Computed values

| Crystal | Case | Method | Remark | Result |
|---|---|---|---|---|
| CH adsorbed on Al-terminated θ-CuAl₂(001) | lateral cell area: 1.46 nm² | r²SCAN+rVV10//rev-vdW-DF2 | not checked against measurements; the surface itself rearranges | average formation energy per adsorbate with respect to CH₄ and H₂ gases, 2.7 adsorbates/nm² 0.69 eV; average formation energy per adsorbate with respect to CH₄ and H₂ gases, 5.5 adsorbates/nm² 0.67 eV; average formation energy per adsorbate with respect to CH₄ and H₂ gases, 6.2 adsorbates/nm² 0.79 eV; average formation energy per adsorbate with respect to CH₄ and H₂ gases, 6.8 adsorbates/nm² 0.87 eV; average formation energy per adsorbate with respect to CH₄ and H₂ gases, 8.2 adsorbates/nm² 1.00 eV; average formation energy per adsorbate with respect to CH₄ and H₂ gases, 8.9 adsorbates/nm² 1.06 eV |
| CN adsorbate layer on the Al-terminated (110) surface of γ-TiAl | lateral cell area: 1.37 nm² | r²SCAN+rVV10//rev-vdW-DF2 | not checked against measurements; the surface itself rearranges; at best metastable in rev-vdW-DF2; lies above a mixture of thinner and denser layers in rev-vdW-DF2; may be far too high, as forms that rebuild the surface were set aside; the slab's lower magnetic state isn't used | average formation energy ΔE_form per adsorbed species at 10.2 adsorbates/nm², with gaseous CH₄, NH₃ and H₂ as references 1.77 eV; average formation energy ΔE_form per adsorbed species at 13.9 adsorbates/nm², with gaseous CH₄, NH₃ and H₂ as references 1.90 eV |
| layer of Al adatoms on the Al/Ni-terminated (110) surface of NiAl | lateral cell area: 0.94 nm² | rev-vdW-DF2 | not checked against measurements | average formation energy per adsorbate with respect to solid Al, 1.1 adsorbates/nm² 0.18 eV; average formation energy per adsorbate with respect to solid Al, 12.8 adsorbates/nm² -0.30 eV |
| atomic Si on the Si-terminated NiSi₂(111) surface | lateral cell area: 1.15 nm² | r²SCAN+rVV10//rev-vdW-DF2 | not checked against measurements; at best metastable in rev-vdW-DF2 | average formation energy per adsorbate with respect to SiH₄ and H₂ gases, 16.5 adsorbates/nm² 0.16 eV |
| an adlayer of CHC on Si-terminated C49-TiSi2(021) (axes a < c < b) | 1.36 nm² cell | optB88-vdW//rev-vdW-DF2 | not checked against measurements; the surface itself rearranges | average formation energy per adsorbate with respect to CH₄ and H₂ gases, 5.2 adsorbates/nm² 2.62 eV; average formation energy per adsorbate with respect to CH₄ and H₂ gases, 7.4 adsorbates/nm² 2.80 eV; average formation energy per adsorbate with respect to CH₄ and H₂ gases, 8.1 adsorbates/nm² 2.87 eV; average formation energy per adsorbate with respect to CH₄ and H₂ gases, 8.8 adsorbates/nm² 2.93 eV; average formation energy per adsorbate with respect to CH₄ and H₂ gases, 11.1 adsorbates/nm² 3.08 eV; average formation energy per adsorbate with respect to CH₄ and H₂ gases, 14.7 adsorbates/nm² 3.48 eV |
| adlayer of Cp on Ru/Si-terminated CsCl-type RuSi(110) | lateral cell area: 1.7 nm² | rev-vdW-DF2 | not checked against measurements | average formation energy per adsorbate with respect to CH₄ and H₂ gases, 0.6 adsorbates/nm² 5.11 eV; average formation energy per adsorbate with respect to CH₄ and H₂ gases, 1.2 adsorbates/nm² 5.08 eV; average formation energy per adsorbate with respect to CH₄ and H₂ gases, 1.8 adsorbates/nm² 5.21 eV; average formation energy per adsorbate with respect to CH₄ and H₂ gases, 2.4 adsorbates/nm² 5.21 eV; average formation energy per adsorbate with respect to CH₄ and H₂ gases, 2.9 adsorbates/nm² 5.34 eV; average formation energy per adsorbate with respect to CH₄ and H₂ gases, 3.5 adsorbates/nm² 5.46 eV |
| Al(CH₃) overlayer on Mo(110) | lateral cell area: 1.12 nm² | RPBE//rev-vdW-DF2 | not checked against measurements; lies above a mixture of thinner and denser layers in rev-vdW-DF2 | integral formation energy per adsorbate at 5.3 nm⁻², Al(s)/CH₄(g)/H₂(g) references -0.42 eV |
| NH₂-covered Si-terminated IrSi(011) (cell axes b < a < c) | lateral cell area: 1.57 nm² | r²SCAN+rVV10//rev-vdW-DF2 | not checked against measurements | average formation energy per adsorbate with respect to NH₃ and H₂ gases, 0.6 adsorbates/nm² -1.07 eV; average formation energy per adsorbate with respect to NH₃ and H₂ gases, 2.5 adsorbates/nm² -1.04 eV; average formation energy per adsorbate with respect to NH₃ and H₂ gases, 5.1 adsorbates/nm² -1.01 eV |
| layer of SiH₃ adsorbed on the silicon-terminated (021) face of ZrSi₂ (indexed with c < a < b) | lateral cell area: 0.92 nm² | RPBE//rev-vdW-DF2 | not checked against measurements | average formation energy per adsorbate with respect to SiH₄ and H₂ gases, 1.1 adsorbates/nm² -0.65 eV; average formation energy per adsorbate with respect to SiH₄ and H₂ gases, 2.2 adsorbates/nm² -0.57 eV; average formation energy per adsorbate with respect to SiH₄ and H₂ gases, 3.3 adsorbates/nm² -0.39 eV; average formation energy per adsorbate with respect to SiH₄ and H₂ gases, 4.4 adsorbates/nm² -0.29 eV; average formation energy per adsorbate with respect to SiH₄ and H₂ gases, 5.5 adsorbates/nm² -0.20 eV; average formation energy per adsorbate with respect to SiH₄ and H₂ gases, 6.6 adsorbates/nm² -0.09 eV |
| CN(ads) on CoSi(100), mixed Co–Si termination | lateral cell area: 1.17 nm² | RPBE//rev-vdW-DF2 | not checked against measurements | average formation energy ΔE_form per adsorbed species at 0.9 adsorbates/nm², with gaseous CH₄, NH₃ and H₂ as references 2.73 eV; average formation energy ΔE_form per adsorbed species at 5.1 adsorbates/nm², with gaseous CH₄, NH₃ and H₂ as references 2.94 eV; average formation energy ΔE_form per adsorbed species at 6.8 adsorbates/nm², with gaseous CH₄, NH₃ and H₂ as references 3.02 eV |
| HCOO overlayer on Ni(111) | lateral cell area: 0.85 nm² | r²SCAN+rVV10//rev-vdW-DF2 | not checked against measurements | average formation energy ΔE_form per adsorbed species at 8.3 adsorbates/nm², with gaseous H₂O, CH₄ and H₂ as references 1.21 eV; average formation energy ΔE_form per adsorbed species at 9.4 adsorbates/nm², with gaseous H₂O, CH₄ and H₂ as references 1.39 eV |
| Si-covered Ir(211) surface (atomic Si adlayer) | lateral cell area: 1.09 nm² | rev-vdW-DF2 | - | average formation energy per adsorbate with respect to SiH₄ and H₂ gases, 12.8 adsorbates/nm² -1.34 eV |